Simulation summary

formula  symmetry  theory  calculated energy band gap [eV]  observed
ordered ZrI0.5Br2.5  Amm2  hybrid DFT (HSE06)  0.84  -
Nb4 Ni6 Ta3  R-3m  DFT (r2SCAN)  0.00  -
Am2 K1 Nb1 O6  C2/m  hybrid DFT (HSE06)  2.95  -
B6 Bi4 O15  C2/c  hybrid DFT (HSE06)  4.62  -
LaCePt2Sb2  P3m1  hybrid DFT (HSE06)  0.00  -
Pu2PCl2  R-3m  hybrid DFT (HSE06)  0.00  -
Cs1 Po2 Tl3  Immm  r2SCAN+rVV10  0.35  -
Cu1 F6 Mn1  P-1  r2SCAN+U  2.18  -
SrPdPtBi2  P21/m  hybrid DFT (HSE06)  0.00  -
magnesium metasilicate  Pbca  hybrid DFT (HSE06)  6.77  band gap 8.8 eV (enstatite, 300 K, normal-incidence specular reflectance)
As1 Cu2 Li1 Se4  I-42m  hybrid DFT (HSE06)  0.92  -
ThSiSe  I4/mmm  hybrid DFT (HSE06)  0.00  -
Ca2 Ge1 Se4  Ama2  hybrid DFT (HSE06)  2.51  -
Ba1 Co1 Eu2 O5  Immm  hybrid DFT (HSE06)  1.02  -
Ca5Ir3O12  P-62m  hybrid DFT (HSE06)  0.00  -
Ag3 La2 Ni2  C2/m  DFT (r2SCAN)  0.00  -